Simulation summary

- ordered In0.5Al0.5P (I-42d): DFT-PBEsol static dielectric constant 12
- Li2LaGaO4 (I-42m), lattice parameters set to Li2LaAlO4 values: DFT-r2SCAN static dielectric constant 13
- AlGaSe5 (I-4): DFT-r2SCAN static dielectric constant 24
- Cu2InGaSe4 (I-4): DFT-r2SCAN static dielectric constant 10